First-principles data

Q: What does PBEsol+DMFT give for the (100) surface of TiVN in P4/nmm (4.5 Å film)?
A: The largest lasting moment of a d shell in the paramagnet is 0.602 μB, the largest instantaneous moment of a d shell is 2.064 μB and the mass enhancement of the quasiparticles is 1.447.

Task: estimate the PBEsol+DMFT result for monoclinic Mg2HfTi3O10 (magnesium hafnium titanium oxide) in Cm.
Answer: largest lasting moment of a d shell in the paramagnet 0.000 μB and largest instantaneous moment of a d shell 1.167 μB

Q: What does PBEsol+DMFT give for cubic intermetallic Ti8V3CrIr4 in Pm-3m?
A: The largest lasting moment of a d shell in the paramagnet is 1.317 μB, the largest instantaneous moment of a d shell is 2.244 μB and the mass enhancement of the quasiparticles is 1.951.

Task: estimate the PBEsol+DMFT result for Ca on the Sr site (CaSr) in tetragonal Ni2SrSi2N in I4/mmm (1 in 5).
Answer: largest lasting moment of a d shell in the paramagnet 0.054 μB and largest instantaneous moment of a d shell 0.974 μB

Task: estimate the PBEsol+DMFT result for Cr on the Pt site (CrPt) (site 1 of 3) in tetragonal AlPt3 in P4/mbm (1 in 24).
Answer: largest lasting moment of a d shell in the paramagnet 3.786 μB and largest instantaneous moment of a d shell 3.962 μB

Q: What does PBEsol+DMFT give for a neutral Pb vacancy (VPb) in orthorhombic Pb2FeNbO6 (lead iron niobium oxide) in Amm2 (30-atom cell) (remark: not the ground state)?
A: The largest lasting moment of a d shell in the paramagnet is 4.339 μB and the largest instantaneous moment of a d shell is 4.417 μB.

Q: What does PBEsol+DMFT give for Sn on the Al site (SnAl) in orthorhombic YMnAlS4 (yttrium manganese aluminum sulfide) in Imma (1 in 4) (remark: not the ground state)?
A: The largest lasting moment of a d shell in the paramagnet is 4.768 μB and the largest instantaneous moment of a d shell is 4.793 μB.

Q: What does PBEsol+DMFT give for rhombohedral Al4Ti3C6 (aluminum titanium carbide) in R-3m?
A: The largest lasting moment of a d shell in the paramagnet is 0.000 μB and the largest instantaneous moment of a d shell is 1.488 μB.

Q: What does PBEsol+DMFT give for neutral antisite Ru on the Rh sublattice (RuRh) (site 1 of 2) in orthorhombic intermetallic RuRh3Al4 in Pmmm (32-atom cell)?
A: The largest lasting moment of a d shell in the paramagnet is 0.043 μB and the largest instantaneous moment of a d shell is 1.358 μB.

Q: What does PBEsol+DMFT give for trigonal Ta2CrS6 (tantalum chromium sulfide) in P-31m?
A: The largest lasting moment of a d shell in the paramagnet is 2.569 μB and the largest instantaneous moment of a d shell is 2.953 μB.

Q: What does PBEsol+DMFT give for tetragonal Pt10Mn2AsP in I4/mmm?
A: The largest lasting moment of a d shell in the paramagnet is 4.064 μB and the largest instantaneous moment of a d shell is 4.150 μB.

Task: estimate the PBEsol+DMFT result for monoclinic intermetallic CrFe5Ni6 in C2/m.
Answer: largest lasting moment of a d shell in the paramagnet 2.019 μB and largest instantaneous moment of a d shell 2.467 μB

Q: What does PBEsol+DMFT give for Si on the Co site (SiCo) in cubic intermetallic Mn2CoAl in F-43m (1 in 8)?
A: The largest lasting moment of a d shell in the paramagnet is 3.276 μB and the largest instantaneous moment of a d shell is 3.502 μB.

Q: What does PBEsol+DMFT give for rhombohedral intermetallic Mn5Al8 in R3m?
A: The largest lasting moment of a d shell in the paramagnet is 0.758 μB and the largest instantaneous moment of a d shell is 2.101 μB.

Q: What does PBEsol+DMFT give for cubic intermetallic FeCoNiAl in F-43m?
A: The largest lasting moment of a d shell in the paramagnet is 2.503 μB and the largest instantaneous moment of a d shell is 2.718 μB.

Task: estimate the PBEsol+DMFT result for tetragonal Cr2LaGe2C in P4/mmm.
Answer: largest lasting moment of a d shell in the paramagnet 0.712 μB, largest instantaneous moment of a d shell 2.036 μB and mass enhancement of the quasiparticles 1.738

Q: What does PBEsol+DMFT give for the (110) surface of tetragonal intermetallic FePd2Zn in P4/mmm (5.9 Å film)?
A: The largest lasting moment of a d shell in the paramagnet is 2.929 μB and the largest instantaneous moment of a d shell is 3.007 μB.

Q: What does PBEsol+DMFT give for W on the Cr site (WCr) in L12 Pd3Cr in Pm-3m (1 in 8)?
A: The largest lasting moment of a d shell in the paramagnet is 4.149 μB and the largest instantaneous moment of a d shell is 4.268 μB.

Task: estimate the PBEsol+DMFT result for the (11-20) surface of hexagonal intermetallic Co2AgAl in P-6m2 (4.0 Å film).
Answer: largest lasting moment of a d shell in the paramagnet 1.283 μB, largest instantaneous moment of a d shell 1.717 μB and mass enhancement of the quasiparticles 3.905

Q: What does PBEsol+DMFT give for orthorhombic Ni8Sn2Sb (nickel tin antimonide) in Immm?
A: The largest lasting moment of a d shell in the paramagnet is 0.129 μB, the largest instantaneous moment of a d shell is 0.980 μB and the mass enhancement of the quasiparticles is 1.484.

Task: estimate the PBEsol+DMFT result for TaMo3 in P4/nmm.
Answer: largest lasting moment of a d shell in the paramagnet 0.063 μB and largest instantaneous moment of a d shell 1.752 μB

Q: What does PBEsol+DMFT give for the (100) surface of tetragonal VMoN (vanadium molybdenum nitride) in P4/nmm (5.8 Å film)?
A: The largest lasting moment of a d shell in the paramagnet is 0.429 μB, the largest instantaneous moment of a d shell is 1.838 μB and the mass enhancement of the quasiparticles is 1.325.

Task: estimate the PBEsol+DMFT result for a (110)-oriented film of intermetallic VPt8 (about 12 Å thick).
Answer: largest lasting moment of a d shell in the paramagnet 0.250 μB, largest instantaneous moment of a d shell 1.855 μB and mass enhancement of the quasiparticles 1.045

Q: What does PBEsol+DMFT give for Ni on the Co site (NiCo) in orthorhombic LaCoC2 (lanthanum cobalt carbide) in Amm2 (1 in 8)?
A: The largest lasting moment of a d shell in the paramagnet is 0.154 μB and the largest instantaneous moment of a d shell is 1.445 μB.

Task: estimate the PBEsol+DMFT result for the (110) surface of tetragonal intermetallic FePd2Au in P4/mmm (7.8 Å film).
Answer: largest lasting moment of a d shell in the paramagnet 3.008 μB and largest instantaneous moment of a d shell 3.105 μB

Task: estimate the PBEsol+DMFT result for a neutral O vacancy (VO) (next to 3 Ir) in rhombohedral MoIr3O8 (molybdenum iridium oxide) in R-3 (24-atom cell).
Answer: largest lasting moment of a d shell in the paramagnet 0.453 μB and largest instantaneous moment of a d shell 1.734 μB

Task: estimate the PBEsol+DMFT result for CaScNi2Al4 in Amm2.
Answer: largest lasting moment of a d shell in the paramagnet 0.032 μB, largest instantaneous moment of a d shell 0.967 μB and mass enhancement of the quasiparticles 1.039

Q: What does PBEsol+DMFT give for WVS3Te in P3m1?
A: The largest lasting moment of a d shell in the paramagnet is 0.746 μB and the largest instantaneous moment of a d shell is 1.954 μB.

Task: estimate the PBEsol+DMFT result for rhombohedral intermetallic Ta2W4Mo in R-3m.
Answer: largest lasting moment of a d shell in the paramagnet 0.000 μB and largest instantaneous moment of a d shell 1.706 μB

Q: What does PBEsol+DMFT give for the (11-20) surface of monoclinic intermetallic RuCo2Ni2Al5 in Cm (6.1 Å film)?
A: The largest lasting moment of a d shell in the paramagnet is 0.417 μB, the largest instantaneous moment of a d shell is 1.428 μB and the mass enhancement of the quasiparticles is 1.458.

Q: What does PBEsol+DMFT give for tetragonal Ni10AlGaAs2 (nickel aluminum gallium arsenide) in I4/mmm?
A: The largest lasting moment of a d shell in the paramagnet is 0.044 μB, the largest instantaneous moment of a d shell is 0.994 μB and the mass enhancement of the quasiparticles is 1.355.

Task: estimate the PBEsol+DMFT result for Cd on the Mn site (CdMn) in L12 Ni3Mn in Pm-3m (1 in 8).
Answer: largest lasting moment of a d shell in the paramagnet 3.475 μB and largest instantaneous moment of a d shell 3.647 μB